First-principles data

Calculations on gaseous YOCl⁺ (doublet, cation of: chlorooxoyttrium) with ωB97X-D3(BJ) yield a Hirshfeld atomic charge of Y of 1.39 e, a Hirshfeld atomic charge of O of -0.24 e, a Hirshfeld atomic charge of Cl of -0.15 e, an Y Hirshfeld spin population of 0.04, an O Hirshfeld spin population of 0.93 and a Cl Hirshfeld spin population of 0.02.

Calculations on gaseous YH(OMe)2⁻ (doublet, anion of: hydridodimethoxoyttrium) with ωB97X-D3(BJ) yield a Hirshfeld atomic charge of Y of 0.13 e, a Hirshfeld charge on the terminal H atom bonded to the central Y of -0.31 e, a Hirshfeld charge per OMe ligand of -0.41 e, an Y Hirshfeld spin population of 0.93, a Hirshfeld spin density on the terminal H of the central Y atom of 0.02 and an integrated Hirshfeld spin density on each methoxo ligand of 0.03.

With ωB97X-D3(BJ), we obtain for gaseous YCl3(NH3)⁺ (doublet, cation of: amminetrichloroyttrium) a Hirshfeld atomic charge of Y of 0.88 e, a minimum Hirshfeld charge on a single Cl atom of -0.22 e, a max. Hirshfeld charge on one Cl atom of -0.01 e, a net Hirshfeld charge on coordinated NH₃ of 0.36 e, an Y Hirshfeld spin population of 0.01 and a lowest integrated spin density on a single Cl atom (Hirshfeld partitioning) of 0.00.

Calculations on gaseous Y(MeCp) (name: (methylcyclopentadienyl)yttrium) with ωB97X-D3(BJ) (remark: a ground state's spin is unsure) yield a Hirshfeld atomic charge of Y of 0.13 e and a methylcyclopentadienyl ligand charge (Hirshfeld) of -0.13 e.

With ωB97X-D3(BJ), we obtain for gaseous YBr (name: yttrium monobromide) a Hirshfeld atomic charge of Y of 0.26 e and a Hirshfeld atomic charge of Br of -0.26 e.

Calculations on gaseous YMeCl2⁺ (doublet, cation of: dichloro(methyl)yttrium) with ωB97X-D3(BJ) yield a Hirshfeld atomic charge of Y of 1.07 e, a Hirshfeld charge of the methyl ligand of 0.29 e, a Hirshfeld charge q(Cl) per atom of -0.18 e, an Y Hirshfeld spin population of 0.17, a Hirshfeld spin population on CH₃ of 0.83 and a Hirshfeld spin on each Cl of 0.00.

With ωB97X-D3(BJ), we obtain for gaseous YCl2I⁻ (doublet, anion of: dichloroiodoyttrium) a Hirshfeld atomic charge of Y of 0.17 e, a Hirshfeld charge q(Cl) per atom of -0.39 e, a Hirshfeld atomic charge of I of -0.39 e, an Y Hirshfeld spin population of 0.93, a Hirshfeld spin on each Cl of 0.02 and an I Hirshfeld spin population of 0.03.

With ωB97X-D3(BJ), we obtain for gaseous YCl2(SH) (name: dichloro(sulfanyl)yttrium) a Hirshfeld atomic charge of Y of 0.83 e, a Hirshfeld charge q(Cl) per atom of -0.30 e and a Hirshfeld charge on the SH ligand of -0.24 e.